cyclo[C(CH2)CCCHCH(O)](ads) + O(ads) → cyclo[C(CH)CCCHCH(O)](ads) + OH(ads) on Ir(100) was studied in optB88-vdW//rev-vdW-DF2 (remark: the same calculation in rev-vdW-DF2 missed its lab check), where its activation barrier from the separately adsorbed reactants equals 1.30 eV. the CCCHCHO + O → CCCHCO + OH reaction with all species adsorbed on Rh(100) was studied in RPBE//rev-vdW-DF2, where its activation barrier from the separately adsorbed reactants equals 1.41 eV. Within rev-vdW-DF2, MoF5* + SiCl3* → MoF4* + SiCl3F* on Mo/Si-terminated t-MoSi2(110) (remark: this method missed its lab check) is found to have an activation barrier from the separately adsorbed reactants of 0.83 eV. Within RPBE//rev-vdW-DF2, MoO2Br2* + Al* → MoO2Br* + AlBr* on Mo(110) (14.3 Al/nm² precoverage) (1.12 nm² cell) (remark: an adsorbed state may be short-lived; it may split as it lands) is found to have an activation barrier from the separately adsorbed reactants of 0.44 eV. the reaction Pt(CH3)3(Cp)* + H* → Pt(CH3)3* + CpH* on Pt(111) was studied in optB88-vdW//rev-vdW-DF2 (remark: the same calculation in rev-vdW-DF2 missed its lab check; only an estimate, as no saddle converged), where its activation barrier from the separately adsorbed reactants equals 0.70 eV. Within r2SCAN+rVV10//rev-vdW-DF2, Al(N(CH3)2)2(ads) + CuI(ads) → Al(N(CH3)2)2I(ads) + Cu(ads) on θ-CuAl2(101) with mixed Al/Cu termination (remark: the same calculation in rev-vdW-DF2 missed its lab check; the surface itself rearranges) is found to have an activation barrier from the separately adsorbed reactants of 0.36 eV. adsorbed SiH4 reacting with adsorbed Cl to give adsorbed SiH3 plus adsorbed HCl on the Si-terminated (10-12) surface of TaSi2 precovered with 9.2 Cl per nm² (1.53 nm² cell) was studied in r2SCAN+rVV10//rev-vdW-DF2 (remark: the same calculation in rev-vdW-DF2 missed its lab check on clean surfaces' barriers; the surface itself rearranges; an adsorbed state may be short-lived; the layer rearranges into a higher form than its reference, and a lower one may exist; the layer has a lower arrangement that the search missed; the barrier may be too high, as the path starts above the reactants' lowest state; may include a further rebuilding of the surface; the layer is metastable; only an estimate, as no saddle converged), where its activation barrier from the separately adsorbed reactants equals 3.60 eV. HCOOH* + O* → HCOO* + OH* on Ru(0001) (5.9 O/nm² precoverage) (1.02 nm² cell) was studied in RPBE//rev-vdW-DF2, where its activation barrier from the separately adsorbed reactants equals 0.39 eV, its reverse activation barrier from the separately adsorbed products equals 0.58 eV and its energy of the transition state less that on the clean surface, both relative to the gas equals 0.54 eV. the reaction Me-amd* + H2O2* → HMe-amd* + OOH* on Co(0001) (HMe-amd: N,N'-dimethylacetamidine, Me-amd: N,N'-dimethylacetamidinate) was studied in r2SCAN+rVV10//rev-vdW-DF2 (remark: the same calculation in rev-vdW-DF2 missed its lab check; a reactant or product has no intact minimum), where its activation barrier from the separately adsorbed reactants equals 0.17 eV. the surface reaction Hf(NH2)Br* + H* ⟶ Hf(NH2)* + HBr* on the Hf/N-terminated HfN(100) slab was studied in RPBE//rev-vdW-DF2 (remark: freeing the products takes more than this barrier; the path's real top is probably higher; probably too high; only an estimate, as no saddle converged; a reactant or product has no intact minimum), where its activation barrier from the separately adsorbed reactants equals 3.52 eV. Within RPBE//rev-vdW-DF2, acac* + CH3CH2OH* → Hacac* + CH3CH2O* on Cu(111) (Hacac: acetylacetone (enol), acac: acetylacetonate) (remark: a lower minimum lies just before the saddle) is found to have an activation barrier from the separately adsorbed reactants of 0.16 eV. the reaction Ru(EtCp)* + H* → Ru* + EtCpH* on Al/Ru-terminated RuAl(110) (EtCpH: 1-ethylcyclopentadiene) was studied in rev-vdW-DF2 (remark: this method missed its lab check; DFT didn't follow the whole path), where its activation barrier from the separately adsorbed reactants equals 2.12 eV. the bimolecular surface step Ni(tmeda)(C2H5)Cl* + H* → Ni(tmeda)Cl* + C2H6* on Ni(111) (tmeda: tetramethylethylenediamine) was studied in r2SCAN+rVV10//rev-vdW-DF2 (remark: the same calculation in rev-vdW-DF2 missed its lab check; the barrier may be far too high, as the path may not begin at the reactant's lowest pose; only an estimate, as no saddle converged; further bonds break past the saddle), where its activation barrier from the separately adsorbed reactants equals 0.49 eV. the reaction H2O* + O* → 2 OH* on Si-terminated HfSi(210) (axes b < c < a) was studied in optB88-vdW//rev-vdW-DF2 (remark: the same calculation in rev-vdW-DF2 missed its lab check), where its activation barrier from the separately adsorbed reactants equals 0.47 eV. the elementary step HCl* + O* → OH* + Cl* on Ti5Si3(0001) with mixed Si/Ti termination was studied in optB88-vdW//rev-vdW-DF2 (remark: the same calculation in rev-vdW-DF2 missed its lab check; the program warned about an electronic state; an adsorbed atom has sunk below the surface), where its activation barrier from the separately adsorbed reactants equals 0.36 eV. the reaction Ni(CH2CHCH2)(Cp)* + H* → Ni(Cp)* + CH3CHCH2* on Ni/Si-terminated NiSi(010) (axes b < a < c) was studied in RPBE//rev-vdW-DF2 (remark: a lower path, on which other bonds change too, may exist; the barrier may be far too high, as the path may not begin at the reactant's lowest pose; only an estimate, as no saddle converged), where its activation barrier from the separately adsorbed reactants equals 0.66 eV. the W(CH3)Br4 + H → WBr4 + CH4 reaction with all species adsorbed on W(110) was studied in RPBE//rev-vdW-DF2 (remark: the barrier may be far too high, as the path may not begin at the reactant's lowest pose; the path's real top is probably higher; only an estimate, as no saddle converged), where its activation barrier from the separately adsorbed reactants equals 0.81 eV. the reaction H2* + Br* → HBr* + H* on Al-terminated D023-ZrAl3(110) was studied in rev-vdW-DF2 (remark: this method missed its lab check; the saddle has no imaginary mode on a rigid slab), where its activation barrier from the separately adsorbed reactants equals 1.53 eV. the surface reaction Ta(NH2)I3(ads) + H(ads) → Ta(NH2)I2(ads) + HI(ads) on N-terminated ε-TaN(10-11) was studied in optB88-vdW//rev-vdW-DF2 (remark: the same calculation in rev-vdW-DF2 missed its lab check; the path's real top is probably higher; only an estimate, as no saddle converged), where its activation barrier from the separately adsorbed reactants equals 2.11 eV. Within optB88-vdW//rev-vdW-DF2, the reaction H2* + Cl* → HCl* + H* on Al-terminated Al3Ta(110) precovered with 8.6 Cl per nm² (1.4 nm² cell) (remark: the same calculation in rev-vdW-DF2 missed its lab check on clean surfaces' barriers; the surface itself rearranges; an adsorbed state may be short-lived; the layer has a lower arrangement that the search missed; may include a further rebuilding of the surface) is found to have an activation barrier from the separately adsorbed reactants of 1.85 eV. the reaction Cu(CH3)* + H* → Cu* + CH4* on Al/Cu-terminated η2-CuAl(001) (axes b < c < a) was studied in RPBE//rev-vdW-DF2 (remark: a lower minimum lies just before the saddle), where its activation barrier from the separately adsorbed reactants equals 1.01 eV. Within r2SCAN+rVV10//rev-vdW-DF2, the elementary step MoBr4(ads) + Si(ads) → MoBr3(ads) + SiBr(ads) on the Si-terminated (110) surface of Mo5Si3 (remark: the same calculation in rev-vdW-DF2 missed its lab check; only an estimate, as no saddle converged; the top lies below the separated reactants or products) is found to have an activation barrier from the separately adsorbed reactants of -0.23 eV. Within RPBE//rev-vdW-DF2, the reaction IrF2* + H* → IrF* + HF* on Si-terminated IrSi(011) (axes b < a < c) precovered with 10.2 F per nm² (1.57 nm² cell) (remark: the surface itself rearranges; the layer rearranges into a lower form than its reference; an adsorbed state may be short-lived; the layer has a lower arrangement that the search missed; the search may have missed a lower arrangement of the layer; may include a further rebuilding of the surface) is found to have an activation barrier from the separately adsorbed reactants of 0.72 eV. Within r2SCAN+rVV10//rev-vdW-DF2, the elementary step Ti(CH3)Cl3(ads) + SiCl3(ads) → Ti(CH3)Cl2(ads) + SiCl4(ads) on Si-terminated C49 TiSi2(021) (a < c < b axis setting) (remark: the same calculation in rev-vdW-DF2 missed its lab check; an adsorbed state has a lower form, perhaps behind a barrier; the path may rise further; only an estimate, as no saddle converged; further bonds break past the saddle) is found to have an activation barrier from the separately adsorbed reactants of 0.25 eV.